Computed values

## Sc<sub>2</sub>TaBC (C2, No. 5)
MS-B86bl results
remark: doubtful: it includes the strain energy of another functional's geometry
energy of mixing ΔE<sub>mix</sub> (reference states: Sc<sub>2</sub>TaC<sub>2</sub> and Sc<sub>2</sub>TaB<sub>2</sub>, both in space group C2/c): -5.971 meV per atom

## Sc<sub>4</sub>Ta<sub>2</sub>BC<sub>3</sub> (P1, No. 1)
MS-B86bl results
remark: doubtful: it includes the strain energy of another functional's geometry
energy of mixing ΔE<sub>mix</sub> (reference states: Sc<sub>2</sub>TaC<sub>2</sub> and Sc<sub>2</sub>TaB<sub>2</sub>, both in space group C2/c): -2.402 meV per atom